Fe2AsF3 (space group I-4m2, #119) / r2SCAN+U / net magnetization 0.00 μB per atom
MnV4O5 (space group P21/m, #11) / r2SCAN+U / net magnetization 0.00 μB per atom
BeSiO2(OH)2 (space group P21, #4) / r2SCAN+rVV10 / net magnetization 0.00 μB per atom
Ni5PdSbTe2 (space group I4mm, #107) / r2SCAN / net magnetization 0.00 μB per atom
KNaMn2O4 (space group P21/m, #11) / r2SCAN+U+rVV10 / net magnetization 0.00 μB per atom
Ba3Fe2O7 (space group P3m1, #156) / r2SCAN+U / net magnetization 0.00 μB per atom
BeCN2 (space group P3221) / r2SCAN+rVV10 / net magnetization 0.00 μB per atom
β-SrCN2 (space group R-3m) / PBE / net magnetization 0.00 μB per atom
NaAlF4 (space group P2/c, #13) / r2SCAN / net magnetization 0.00 μB per atom
Hf6Pd3Au4Sn7 (space group R3) / r2SCAN / net magnetization 0.00 μB per atom
La2Pt3Pb2Bi2 (space group P-4m2, #115) / r2SCAN+rVV10 / net magnetization 0.00 μB per atom
ThRhSn (space group Pnma, #62) / r2SCAN / net magnetization 0.00 μB per atom